Computed values

crystal & space group & functional & remark & formation energy per atom [eV/atom] \\
\hline
Al2ZnNi2 & P-3m1 & HSE & doubtful: it includes the strain energy of another functional's geometry & -0.46 \\
PdNi5Ti2 & I4/mmm & r²SCAN & - & -0.45 \\
In4AuIrSr2 & Amm2 & r²SCAN+SOC & doubtful: it includes the strain energy of another functional's geometry & -0.59 \\
PbK2SeTe & P2_1/m & r²SCAN & - & -1.01 \\